β-ZrNCl, nanosheet, 2-layer stack by r2SCAN+D3(BJ) => orientationally averaged effective hole mass (harmonic average) 1.396 m_0
Cd$_2$AlGa$_3$S$_8$ [C2] by mBJ (remark: doubtful) => orientationally averaged effective hole mass (harmonic average) 0.879 m_0
SnGeSiN$_4$ [P2$_1$/m] by DFT (PBEsol) (remark: doubtful) => orientationally averaged effective hole mass (harmonic average) 1.629 m_0
gamma-InSe [R3m], sheet, 1 layer by r2SCAN+D3(BJ) => orientationally averaged effective hole mass (harmonic average) 4.079 m_0
OSSc2Se [#186] by DFT (PBEsol) => orientationally averaged effective hole mass (harmonic average) 0.429 m_0, G$_{VRH}$ 45.98 GPa, VRH-averaged elastic modulus E 118.8 GPa, elastic constant C$_{11}$ 180.6 GPa, elastic constant C$_{12}$ 82.28 GPa
Hf$_3$S$_5$Se [Cm], nanosheet, layer count 1 by GLLB-SC => orientationally averaged effective hole mass (harmonic average) 0.275 m_0
H16As3PF4 [Cm] by DFT-LDA (remark: doubtful) => orientationally averaged effective hole mass (harmonic average) 4.118 m_0
W3TeS5 [Cm] by DFT-LDA => orientationally averaged effective hole mass (harmonic average) 0.747 m_0